{"formula": "K3Au3Bi2", "sg": "P-3m1, No. 164", "xc": "r²SCAN+rVV10", "bulk modulus B0 [GPa]": 15}
{"formula": "Eu3BN3", "sg": "P4/mmm, No. 123", "xc": "DFT (r2SCAN)", "bulk modulus B0 [GPa]": 84}
{"formula": "Bi2ZnO6", "sg": "P4_2/mnm, No. 136", "xc": "DFT (r2SCAN)", "bulk modulus B0 [GPa]": 148}
{"formula": "GdBi", "sg": "Fm-3m", "xc": "DFT (r2SCAN)", "bulk modulus B0 [GPa]": 56}
{"formula": "defect chalcopyrite HgIn2Te4", "xc": "r²SCAN+rVV10", "bulk modulus B0 [GPa]": 29, "experiment": "HgIn2Te4 (defect stannite, I-42m): bulk modulus = 29.9 GPa (single crystal, 77 K or room temperature, ultrasonic pulse superposition)"}
{"formula": "CoNiBe2", "sg": "Fm-3m, No. 225", "xc": "DFT (r2SCAN)", "bulk modulus B0 [GPa]": 210}
{"formula": "MoCoB", "sg": "Pnma, No. 62", "xc": "DFT-PBE", "bulk modulus B0 [GPa]": 309}
{"formula": "Mg3MnO4", "sg": "Pmn21", "xc": "r²SCAN+rVV10", "bulk modulus B0 [GPa]": 127}
{"formula": "Fe3CoB2", "sg": "Fmm2, No. 42", "xc": "DFT (r2SCAN)", "bulk modulus B0 [GPa]": 246}
{"formula": "YCoIrB2", "sg": "F222", "xc": "DFT-PBE", "bulk modulus B0 [GPa]": 183}
{"formula": "NaLuF4", "sg": "P1, No. 1", "xc": "DFT (r2SCAN)", "bulk modulus B0 [GPa]": 90}
{"formula": "Mg2Ni3Si-type Gd2Rh3Ga", "xc": "DFT (r2SCAN)", "bulk modulus B0 [GPa]": 138}